Calculated properties

compound & symmetry & system & functional & result \\
\hline
PtLa₂Sb₂ & P6₃/mmc, no. 194 & - & DFT-r2SCAN & density 8.101 g/cm³; mean distance to the nearest neighbour 3.032 Å; lattice constant a 4.604 Å; lattice constant c 16.00 Å; mean distance from the Sb site to its first shell of neighbours 3.074 Å \\
GaCd₂AuS₄ & I4̄2m, no. 121 & - & DFT-HSE06 & density 5.506 g/cm³; mean distance to the nearest neighbour 2.386 Å; lattice constant a 5.775 Å; lattice constant c 11.21 Å; mean distance from the Au site to its 4 nearest neighbours 2.544 Å \\
Mn3Al5 & Cmmm & +1.5% biaxial strain in the (001) plane & MS-PBEl & density of states within about 0.4 eV of the Fermi level 0.424 states/eV per atom; largest spin moment on one atom 2.822 μB \\
Zn₇PbO₈ & P3m1, no. 156 & +4.5% equibiaxial strain in (0001) & DFT-HSE06 & calculated smallest direct gap 3.170 eV \\